Simulation summary

Crystal	System	Functional	Remark	Result
a-InGaZnO4 at a low density of 5.24 g/cm³	O atom (bonded to 2 In and 2 Zn; 3.01 Å from the defect) at an O vacancy with one H 3.9 Å away (charge -1; as H on metal; the missing O was bonded to 2 In and 1 Ga; the metals nearest to the vacant site are In at 1.6 Å, In at 2.0 Å, In at 2.9 Å, In at 3.5 Å and Ga at 3.5 Å)	DFT-r2SCAN	such values missed their lab check; a learned potential made the glass; metals trap two of the electrons, and in HSE06 such forms are almost never as stable as charge +1	¹⁷O NMR quadrupolar coupling parameter C_Q 3.73 MHz; quadrupolar asymmetry parameter η_Q 0.56
a-InGaZnO (In:Ga:Zn = 1:3:6)	O atom (bonded to 1 In, 1 Ga and 1 Zn; 2.86 Å from the defect) at an O vacancy holding one H (charge -1; as H on metal; the missing O was bonded to 2 Ga and 1 Zn; nearest metals Ga at 1.7 Å, Zn at 1.9 Å, Ga at 2.5 Å, Zn at 3.2 Å and Ga at 3.3 Å)	HSE06 on r2SCAN geometries	such values missed their lab check; a learned potential made the glass; it may ionize in a larger cell; metals trap two of the electrons, and in HSE06 such forms are almost never as stable as charge +1	¹⁷O NMR quadrupolar coupling parameter C_Q 3.95 MHz
amorphous Ga2O3	O atom (bonded to 3 Ga; 2.82 Å from the defect) at an O vacancy (charge +2; the missing O was bonded to 4 Ga; nearest metals Ga at 2.1 Å, Ga at 2.2 Å, Ga at 2.3 Å, Ga at 2.5 Å and Ga at 3.4 Å)	DFT-r2SCAN	such values missed their lab check; a learned potential made the glass	¹⁷O NMR quadrupolar coupling parameter C_Q 5.53 MHz; quadrupolar asymmetry parameter η_Q 0.18
amorphous Ga-Zn oxide (Ga:Zn = 2:1)	O atom (bonded to 3 Ga at 1.84 to 1.96 Å), defect-free, quenched sample 8	LAK on r2SCAN geometries	such values missed their lab check; a learned potential made the glass	¹⁷O NMR quadrupolar coupling parameter C_Q 4.37 MHz
Ga-Zn-O in the amorphous phase (Ga:Zn at. ratio 1:2)	O atom (bonded to 1 Ga and 2 Zn; 2.64 Å from the defect) at an O vacancy (charge 0; the missing O was bonded to 1 Ga and 3 Zn; nearest metals Ga at 1.4 Å, Zn at 1.6 Å, Zn at 2.2 Å, Zn at 2.3 Å and Zn at 3.2 Å)	LAK on r2SCAN geometries	such values missed their lab check; a learned potential made the glass	¹⁷O NMR quadrupolar coupling parameter C_Q 4.62 MHz
a-InGaZnO (In:Ga:Zn = 3:2:1)	O atom (bonded to 2 Ga and 2 Zn at 1.84 to 2.18 Å), melt-quench model no. 7, without defects	r2SCAN with semicore states	such values missed their lab check; a learned potential made the glass	¹⁷O NMR quadrupolar coupling parameter C_Q 3.17 MHz
a-InGaZnO (In:Ga:Zn = 2:1:2)	O atom (bonded to 1 Ga and 3 Zn; 2.43 Å from the defect) at an O vacancy holding one H (charge -1; as H on metal; the missing O was bonded to 2 In and 2 Zn; nearest metals In at 2.0 Å, Zn at 2.0 Å, In at 2.1 Å, Zn at 2.3 Å and Ga at 3.4 Å)	HSE06 on r2SCAN geometries	such values missed their lab check; a learned potential made the glass; it may ionize in a larger cell; metals trap two of the electrons, and in HSE06 such forms are almost never as stable as charge +1; the sign means little, as η is near 1	¹⁷O NMR quadrupolar coupling parameter C_Q -2.37 MHz
In-Ga-O in the amorphous phase (In:Ga at. ratio 1:1)	O atom (bonded to 1 In and 2 Ga; 2.75 Å from the defect) at an O vacancy with one H 2.5 Å away (charge -1; as H on metal; the missing O was bonded to 3 In; the metals nearest to the vacant site are In at 1.6 Å, In at 1.9 Å, In at 2.2 Å, Ga at 3.2 Å and In at 3.5 Å)	HSE06 on r2SCAN geometries	such values missed their lab check; a learned potential made the glass; metals trap two of the electrons, and in HSE06 such forms are almost never as stable as charge +1	¹⁷O NMR quadrupolar coupling parameter C_Q 6.21 MHz
amorphous Ga-Zn oxide (Ga:Zn = 5:1)	O atom (bonded to 3 Ga; 3.88 Å from the defect) at interstitial H (charge +1; as a hydroxyl; nearest metals Ga at 2.4 Å, Ga at 2.5 Å, Ga at 2.9 Å, Ga at 3.1 Å and Zn at 3.3 Å)	HSE06 on r2SCAN geometries	such values missed their lab check; a learned potential made the glass; the sign means little, as η is near 1	¹⁷O NMR quadrupolar coupling parameter C_Q 4.91 MHz
a-InGaZnO (In:Ga:Zn = 2:1:3)	O atom (bonded to 1 In, 1 Ga and 2 Zn; 3.15 Å from the defect) at an O vacancy (charge +2; the missing O was bonded to 3 In and 1 Zn; nearest metals In at 2.2 Å, Zn at 2.4 Å, In at 2.4 Å, In at 2.5 Å and Zn at 2.8 Å)	DFT-r2SCAN	such values missed their lab check; a learned potential made the glass	¹⁷O NMR quadrupolar coupling parameter C_Q 3.12 MHz; quadrupolar asymmetry parameter η_Q 0.70
In-Zn-O in the amorphous phase (In:Zn at. ratio 2:1)	O atom (bonded to 2 In and 1 Zn; 2.91 Å from the defect) at an O vacancy (charge 0; the missing O was bonded to 3 In and 1 Zn; nearest metals Zn at 1.8 Å, In at 1.8 Å, In at 2.5 Å, In at 2.7 Å and Zn at 3.8 Å)	HSE06 on r2SCAN geometries	such values missed their lab check; a learned potential made the glass	¹⁷O NMR quadrupolar coupling parameter C_Q 5.71 MHz
In-Zn-O in the amorphous phase (In:Zn at. ratio 5:1)	O atom (bonded to 2 In and 2 Zn; 2.65 Å from the defect) at two interstitial H from a split H2 (charge 0; as one H on metal and a hydroxyl; the metals nearest to either H are In at 1.8 Å, Zn at 2.3 Å, Zn at 2.4 Å, In at 2.8 Å and In at 2.8 Å)	DFT-r2SCAN	such values missed their lab check; a learned potential made the glass	¹⁷O NMR quadrupolar coupling parameter C_Q -1.77 MHz; quadrupolar asymmetry parameter η_Q 0.47